Crystal  Case  Method  Remark  Quadrupole coupling C_Q of ⁶⁷Zn [MHz]  Field-gradient asymmetry η
amorphous In-Zn oxide (In:Zn = 2:1)  Zn atom (neighbours O at 2.11, 2.12, 2.15 and 2.25 Å; H at 1.64 Å; nearest metal Zn at 3.14 Å; 1.64 Å from the defect) at interstitial H (charge -1; as H on metal; nearest metals Zn at 1.6 Å, Zn at 2.4 Å, In at 2.7 Å, In at 3.3 Å and In at 3.4 Å)  DFT-r2SCAN  such values missed their lab check; a learned potential made the glass; usually not the lowest form at this charge  -19.7  0.72